r2SCAN run on α-Al₂O₃ (space group R3̄c), technetium substituting for aluminum, ground-state configuration in each charge state (remark: the supercell may bias an open shell's anisotropy; not checked against measurements) finished: slope of the formation energy with tensile biaxial strain in the (001) plane (charge +1, Fermi level at the valence band top) = -105 meV/%, slope of the formation energy with tensile strain under uniaxial stress along [100] (charge +1, Fermi level at the valence band top) = -37 meV/%
r2SCAN run on m-HfO₂, lutetium substituting for hafnium next to fluorine substituting for oxygen, ground-state configuration in each charge state (remark: the supercell may bias an open shell's anisotropy; not checked against measurements) finished: slope of the formation energy with tensile biaxial strain in the (001) plane (charge -1, Fermi level at the valence band top) = -113 meV/%, slope of the formation energy with tensile strain under uniaxial stress along [100] (charge -1, Fermi level at the valence band top) = -96 meV/%
DD-r2SCAN run on magnesium oxide (MgO), scandium substituting for magnesium next to gallium substituting for magnesium, ground-state configuration in each charge state (remark: the supercell may bias an open shell's anisotropy; not checked against measurements) finished: slope of the formation energy with tensile biaxial strain in the (001) plane (charge -1, Fermi level at the valence band top, minimum over orientations) = -311 meV/%, slope of the formation energy with tensile biaxial strain in the (001) plane (charge -1, Fermi level at the valence band top, maximum over orientations) = -277 meV/%, slope of the formation energy with tensile strain under uniaxial stress along [110] (charge -1, Fermi level at the valence band top, minimum over orientations) = -179 meV/%, slope of the formation energy with tensile strain under uniaxial stress along [110] (charge -1, Fermi level at the valence band top, maximum over orientations) = -82 meV/%
DD-r2SCAN run on cubic Y₂O₃ (space group Ia3̄), cobalt substituting for yttrium, ground-state configuration in each charge state (remark: the supercell may bias an open shell's anisotropy; not checked against measurements) finished: slope of the formation energy with tensile biaxial strain in the (001) plane (charge 0, minimum over orientations) = 113 meV/%, slope of the formation energy with tensile biaxial strain in the (001) plane (charge 0, maximum over orientations) = 145 meV/%, slope of the formation energy with tensile strain under uniaxial stress along [110] (charge 0, minimum over orientations) = 28 meV/%, slope of the formation energy with tensile strain under uniaxial stress along [110] (charge 0, maximum over orientations) = 78 meV/%
HSEsol run on alpha-quartz SiO₂ (space group P3₂21), sodium interstitial next to magnesium substituting for silicon, ground-state configuration in each charge state (remark: the supercell may bias an open shell's anisotropy; depends on the cell's size; not checked against measurements) finished: slope of the formation energy with tensile biaxial strain in the (001) plane (charge 0) = -161 meV/%, slope of the formation energy with tensile strain under uniaxial stress along [100] (charge 0, minimum over orientations) = -125 meV/%, slope of the formation energy with tensile strain under uniaxial stress along [100] (charge 0, maximum over orientations) = -31 meV/%